Computed values

HSE06 hybrid DFT gives a Ti atom occupying an Al lattice site in AlN (overall spin moment 0 μB when the defect charge is +1, 1 μB when it is 0) (remark: such energies were too low in their lab check) an E_em for electron capture at q = +1 (vertical, if radiative) of 1.18 eV, an E_abs for electron photoemission to the conduction band from q = 0 (vertical) of 2.91 eV, a vertical emission energy for radiative capture of a hole by the defect in charge state 0 of 2.68 eV and a vertical photoionization energy for hole emission from charge state +1 of 4.41 eV.

HISS gives a Na atom occupying an In lattice site in cubic In2O3 (6-coordinate In site, mean In–O bond length 2.19 Å, spin-only moments 1 μB (charge +1) and 0 μB (charge 0)) (remark: the same atoms are lower as another defect; such values missed their lab check) an E_em for electron capture at q = +1 (vertical, if radiative) of 1.21 eV and an E_abs for electron photoemission to the conduction band from q = 0 (vertical) of 3.42 eV.

DD-r²SCAN gives a Pb atom occupying a Zn lattice site in ZnO (overall spin moment 1 μB when the defect charge is +1, 0 μB when it is 0) (remark: such values missed their lab check) an E_em for electron capture at q = +1 (vertical, if radiative) of 0.68 eV, an E_abs for electron photoemission to the conduction band from q = 0 (vertical) of 2.28 eV, a vertical emission energy for radiative capture of a hole by the defect in charge state 0 of 1.07 eV and a vertical photoionization energy for hole emission from charge state +1 of 2.67 eV.

HSE06 hybrid DFT predicts that a Be atom occupying an Al lattice site in sapphire (Al2O3) (overall spin moment 3 μB when the defect charge is +2, 2 μB when it is +1) (remark: the spin is unsure; such energies were too low in their lab check) has an E_em for electron capture at q = +2 (vertical, if radiative) of 6.67 eV and a vertical photoionization energy for hole emission from charge state +2 of 1.44 eV.

r2SCAN meta-GGA predicts that the complex formed by a Mg atom occupying a Hf lattice site and a missing O atom in HfZrO4 [Pc] (O site, CN = 2 Hf + 2 Zr, ⟨d⟩ = 2.19 Å, M = 1 μB (q = -1) and 0 μB (q = -2), metastable geometry for q = -1) (remark: the host also self-traps holes; such energies were too low in their lab check) has a vertical emission energy for radiative capture of a hole by the defect in charge state -2 of 2.72 eV and a vertical photoionization energy for hole emission from charge state -1 of 4.37 eV.

HSE06 hybrid DFT gives a Cr atom occupying a Zn lattice site in ZnSe (overall spin moment 3 μB when the defect charge is +1, 4 μB when it is 0) (remark: such energies were too low in their lab check) an E_em for electron capture at q = +1 (vertical, if radiative) of 1.61 eV, an E_abs for electron photoemission to the conduction band from q = 0 (vertical) of 2.29 eV, a vertical emission energy for radiative capture of a hole by the defect in charge state 0 of 0.12 eV and a vertical photoionization energy for hole emission from charge state +1 of 0.81 eV.

HSE06 hybrid DFT predicts that a Co atom occupying a Ti lattice site in rutile (TiO2) (overall spin moment 4 μB when the defect charge is -1, 3 μB when it is -2) (remark: the spin is unsure; depends on the cell's size; such energies were too low in their lab check) has an E_em for electron capture at q = -1 (vertical, if radiative) of 1.30 eV and an E_abs for electron photoemission to the conduction band from q = -2 (vertical) of 2.91 eV.

HSE06 hybrid DFT gives the complex formed by a missing Ga atom and an interstitial H atom in β-Ga2O3 [C2/m] (4-coordinate Ga site, mean Ga–O bond length 1.84 Å, spin-only moments 1 μB (charge -1) and 0 μB (charge -2), charge -1 in a higher-lying local minimum) (remark: the host also self-traps holes; such energies were too low in their lab check) a vertical emission energy for radiative capture of a hole by the defect in charge state -2 of 0.44 eV and a vertical photoionization energy for hole emission from charge state -1 of 2.88 eV.

HSE06 hybrid DFT gives an Os atom occupying a Cd lattice site in CdTe (overall spin moment 0 μB when the defect charge is +2, 1 μB when it is +1) (remark: such energies were too low in their lab check) an E_em for electron capture at q = +2 (vertical, if radiative) of 0.78 eV, an E_abs for electron photoemission to the conduction band from q = +1 (vertical) of 1.34 eV, a vertical emission energy for radiative capture of a hole by the defect in charge state +1 of 0.17 eV and a vertical photoionization energy for hole emission from charge state +2 of 0.73 eV.

HISS gives a Co atom occupying a La lattice site in hexagonal La2O3 [P-3m1] (overall spin moment 4 μB when the defect charge is 0, 3 μB when it is -1) (remark: such values missed their lab check) an E_em for electron capture at q = 0 (vertical, if radiative) of 2.19 eV and an E_abs for electron photoemission to the conduction band from q = -1 (vertical) of 4.98 eV.

HISS gives a native F interstitial in CaF2 [Fm-3m] (overall spin moment 0 μB when the defect charge is +1, 1 μB when it is 0) (remark: the spin is unsure; may be a broken-symmetry spin state; such values missed their lab check) an E_em for electron capture at q = +1 (vertical, if radiative) of 6.17 eV and a vertical photoionization energy for hole emission from charge state +1 of 4.43 eV.

HSE06 hybrid DFT predicts that a Ni atom occupying an Y lattice site in cubic Y2O3 [Ia-3] (6-coordinate Y site, mean Y–O bond length 2.28 Å, spin-only moments 0 μB (charge +1) and 1 μB (charge 0)) (remark: a lower electronic state was found; such energies were too low in their lab check) has an E_em for electron capture at q = +1 (vertical, if radiative) of 3.21 eV.

HISS predicts that an interstitial C atom in monoclinic ZrO2 [P21/c] (overall spin moment 1 μB when the defect charge is +1, 0 μB when it is 0) (remark: one charge is never the lowest (negative U); the host also self-traps holes; such values missed their lab check) has a vertical emission energy for radiative capture of a hole by the defect in charge state 0 of 2.81 eV and a vertical photoionization energy for hole emission from charge state +1 of 5.81 eV.

r2SCAN meta-GGA gives an O atom occupying a C lattice site in beta-SiC (overall spin moment 0 μB when the defect charge is +2, 1 μB when it is +1) (remark: such energies were too low in their lab check) an E_em for electron capture at q = +2 (vertical, if radiative) of 0.17 eV, an E_abs for electron photoemission to the conduction band from q = +1 (vertical) of 0.39 eV, a vertical emission energy for radiative capture of a hole by the defect in charge state +1 of 1.33 eV and a vertical photoionization energy for hole emission from charge state +2 of 1.56 eV.

HSE06 hybrid DFT predicts that the complex formed by a B atom occupying a Ga lattice site and a missing N atom in GaN (overall spin moment 0 μB when the defect charge is +3, 1 μB when it is +2) (remark: one charge is never the lowest (negative U); such energies were too low in their lab check) has an E_em for electron capture at q = +3 (vertical, if radiative) of 1.27 eV and a vertical photoionization energy for hole emission from charge state +3 of 1.94 eV.

DD-r²SCAN gives a Mg atom occupying a B lattice site in cubic BN (overall spin moment 2 μB when the defect charge is +1, 1 μB when it is 0) (remark: such values missed their lab check) an E_em for electron capture at q = +1 (vertical, if radiative) of 5.93 eV and a vertical photoionization energy for hole emission from charge state +1 of 0.75 eV.

DD-r²SCAN predicts that the complex formed by Ga at a substitutional site and an interstitial Fe atom in Si (overall spin moment 4 μB when the defect charge is +1, 3 μB when it is 0) (remark: such values missed their lab check) has an E_em for electron capture at q = +1 (vertical, if radiative) of 0.88 eV, an E_abs for electron photoemission to the conduction band from q = 0 (vertical) of 1.04 eV, a vertical emission energy for radiative capture of a hole by the defect in charge state 0 of 0.11 eV and a vertical photoionization energy for hole emission from charge state +1 of 0.27 eV.

r2SCAN meta-GGA gives a La atom occupying a Hf lattice site in ferroelectric orthorhombic HfO2 (net magnetization 2 μB (q = +1), 1 μB (q = 0), metastable geometry for q = 0) (remark: the same atoms are lower as another defect; such energies were too low in their lab check) an E_em for electron capture at q = +1 (vertical, if radiative) of 4.07 eV and a vertical photoionization energy for hole emission from charge state +1 of 0.87 eV.

HISS gives the complex formed by a S atom occupying an As lattice site and a missing Ga atom in GaAs (overall spin moment 2 μB when the defect charge is 0, 1 μB when it is -1) (remark: the spin is unsure; such values missed their lab check) an E_em for electron capture at q = 0 (vertical, if radiative) of 0.98 eV, an E_abs for electron photoemission to the conduction band from q = -1 (vertical) of 1.57 eV, a vertical emission energy for radiative capture of a hole by the defect in charge state -1 of 0.15 eV and a vertical photoionization energy for hole emission from charge state 0 of 0.73 eV.

r2SCAN meta-GGA predicts that the complex formed by a C atom occupying an O lattice site and an interstitial Cu atom in α-quartz SiO2 (overall spin moment 1 μB when the defect charge is +2, 2 μB when it is +1) (remark: may be a broken-symmetry spin state; the spin is unsure; such energies were too low in their lab check) has an E_em for electron capture at q = +2 (vertical, if radiative) of 5.25 eV and a vertical photoionization energy for hole emission from charge state +2 of 1.36 eV.

HSE06 hybrid DFT predicts that Y on Hf's site in HfSiO4 [I41/amd] (net spin 1 μB at charge 0 and 0 μB at charge -1) (remark: depends on the cell's size; such energies were too low in their lab check) has an E_em for electron capture at q = 0 (vertical, if radiative) of 5.25 eV and a vertical photoionization energy for hole emission from charge state 0 of 1.99 eV.

HISS gives Ga on P's site in zinc-blende GaP [F-43m] (net spin 1 μB at charge -1 and 0 μB at charge -2) (remark: such values missed their lab check) an E_em for electron capture at q = -1 (vertical, if radiative) of 0.78 eV, an E_abs for electron photoemission to the conduction band from q = -2 (vertical) of 1.43 eV, a vertical emission energy for radiative capture of a hole by the defect in charge state -2 of 1.11 eV and a vertical photoionization energy for hole emission from charge state -1 of 1.76 eV.

DD-r²SCAN gives a Cr atom occupying an Al lattice site in AlAs (overall spin moment 3 μB when the defect charge is 0, 4 μB when it is -1) (remark: such values missed their lab check) an E_em for electron capture at q = 0 (vertical, if radiative) of 0.99 eV, an E_abs for electron photoemission to the conduction band from q = -1 (vertical) of 1.37 eV, a vertical emission energy for radiative capture of a hole by the defect in charge state -1 of 0.98 eV and a vertical photoionization energy for hole emission from charge state 0 of 1.36 eV.

HSE06 hybrid DFT predicts that O on N's site next to a vacancy of N in beta-Si3N4 [P63/m] (on the N site with 3 Si neighbours at a mean 1.73 Å and the N site with 3 Si neighbours at a mean 1.74 Å, net spin 1 μB at charge -1 and 0 μB at charge -2) (remark: such energies were too low in their lab check) has an E_em for electron capture at q = -1 (vertical, if radiative) of 0.70 eV, an E_abs for electron photoemission to the conduction band from q = -2 (vertical) of 2.59 eV, a vertical emission energy for radiative capture of a hole by the defect in charge state -2 of 3.18 eV and a vertical photoionization energy for hole emission from charge state -1 of 5.06 eV.